## ZnAl2Te4 (zinc aluminum telluride) (space group I-42m, No. 121), gap: G0W0, wavelength: 193, thickness: 500
DFT-r2SCAN results
theoretical Kane energy at the minimum direct band gap: 2.61 eV

## trirutile O6V2W
r²SCAN+U results
theoretical Kane energy at the minimum direct band gap: 0.00 eV
theoretical energy of the absorption threshold above the fundamental gap: 0.13 eV
double refraction for 589 nm light: 1.957
real part of the complex refractive index at 589 nm: 3.20

## luzonite-type In0.25Ga0.75As
r²SCAN+rVV10 results
theoretical Kane energy at the minimum direct band gap: 14.76 eV

## LiLuMg18S4Se16 (space group P4/mmm, No. 123)
DFT-r2SCAN results
theoretical Kane energy at the minimum direct band gap: 0.01 eV

## AuPt2Sb4YZr2 (space group Cc, No. 9)
DFT-r2SCAN results
theoretical Kane energy at the minimum direct band gap: 0.00 eV

## LiAu (space group F-43m)
DFT-r2SCAN results
theoretical Kane energy at the minimum direct band gap: 5.28 eV

## FeGaRh2O6 (space group Pc)
r²SCAN+U results
theoretical Kane energy at the minimum direct band gap: 0.02 eV
theoretical energy of the absorption threshold above the fundamental gap: 0.04 eV
double refraction for 589 nm light: 0.244
real part of the complex refractive index at 589 nm: 3.55

## Ba2AuO3 (space group C2/m)
DFT-r2SCAN results
theoretical Kane energy at the minimum direct band gap: 3.23 eV

## HgCd4Te5 (space group R3m)
DFT-r2SCAN results
theoretical Kane energy at the minimum direct band gap: 7.52 eV

## Ca5Na2S8Si4 (space group P-3m1, No. 164)
r²SCAN+rVV10 results
theoretical Kane energy at the minimum direct band gap: 3.11 eV

## S6Se7Si3Te3W5 (space group Pm, No. 6), gap: HSE06, wavelength: 589, thickness: 500
r²SCAN+rVV10 results
theoretical Kane energy at the minimum direct band gap: 0.90 eV

## Bi8F6Ti (space group P21/m, No. 11), gap: HSE06, wavelength: 193, thickness: 500
DFT-r2SCAN results
theoretical Kane energy at the minimum direct band gap: 0.03 eV

## AgLiO3Ti (space group C2/m, No. 12), gap: HSE06, wavelength: 589, thickness: 500
DFT-r2SCAN results
theoretical Kane energy at the minimum direct band gap: 0.08 eV

## Cd6Cs6Te11 (space group Pmc21, No. 26), gap: HSE06, wavelength: 589, thickness: 500
r²SCAN+rVV10 results
theoretical Kane energy at the minimum direct band gap: 0.00 eV

## Cu2NiO4Ti (space group P2/m, No. 10), gap: HSE06, wavelength: 589, thickness: 500
r²SCAN+U results
theoretical Kane energy at the minimum direct band gap: 0.48 eV

## K5Se3 (space group I4/m)
r²SCAN+rVV10 results
theoretical Kane energy at the minimum direct band gap: 0.00 eV